Simulation summary

compound	symmetry	theory	formation energy [eV/atom]
Sn<sub>2</sub>SiGe<sub>3</sub>	Cm	DFT (LDA)	0.06